Simulation summary

compound, symmetry, theory, remark, result
Rb3Mo2Cl9, R3m, r2SCAN+rVV10, -, computed E_gap 2.3 eV
BiRhTe, Pmn21, r2SCAN, -, net magnetic moment μ 0.0 Bohr magnetons per atom
K2Sr(OH)2Se·6H2O, P4mm, r2SCAN+rVV10, -, net magnetic moment μ 0.0 Bohr magnetons per atom
MgAu2RhO4, P2/m, r2SCAN, the magnetic order is undecided, maximum magnetic moment on an individual atom 0.13 μB; μ_0M 0.04 T; magnitude of the spin polarisation of the Fermi-level density of states 21 %; energy by which FM order is favored over the best competing order 2 meV per magnetic atom
Y2NbB4N, P63/mmc, r2SCAN, -, formation energy from the elements -1.0 eV/atom
Ba3WB2O9, P1, r2SCAN, -, calculated density 5.62 g/cc; formation energy with respect to competing phases 45 meV/atom; cohesive energy 6.36 eV/atom
NiPt3Si2, P-62m, r2SCAN, -, formation energy from the elements -0.6 eV/atom
ScNi2B2C, I4/mmm, r2SCAN, -, volume per atom 10 A^3/atom
HfCo3B2, P6/mmm, PBE, -, modulus of rigidity (G) 158 GPa; Young's modulus of elasticity 394 GPa
EuIBr, Pnma, r2SCAN+rVV10, -, bulk modulus K 35 GPa
PbF3, R-3, r2SCAN, -, volume per atom 14 A^3/atom
ZrNCl, R-3m, r2SCAN+rVV10, -, net magnetic moment μ 0.0 Bohr magnetons per atom